Calculated properties

Compound, System, Theory, Remark, Result
the reaction cyclo[CH2CH2CH2CH2CH2]* → cyclo[CH2CH2CH2CH2CH]* + H* on Al-terminated γ-TiAl(110), -, harmonic transition-state theory on RPBE//rev-vdW-DF2, "the reactant is unbound in this method, so this means little", base-10 logarithm of the forward reaction rate constant in s⁻¹ at 200 °C -5.1; base-10 logarithm of the forward reaction rate constant in s⁻¹ at 300 °C -2.1; base-10 logarithm of the forward reaction rate constant in s⁻¹ at 400 °C 0.0
aqueous [Ti(C3H6NO2)(OH)3(H2O)], "octahedral, singlet, ligand bound by 1 amine N and 1 carboxyl O; ligand, in any protonation state: β-alaninate", B3LYP-D4/C-PCM with 12 explicit outer waters, -, average Ti–O(carboxyl) bond length 2.003 Å; mean coordination bond length ⟨Ti–N(amine)⟩ 2.261 Å; Ti–O(H) bond length (avg.) 1.860 Å; mean Ti–O(water) bond distance 2.196 Å; number of hydrogen bonds accepted from the solute by outer-shell water molecules 6; number of H-bonds accepted from outer-shell waters 6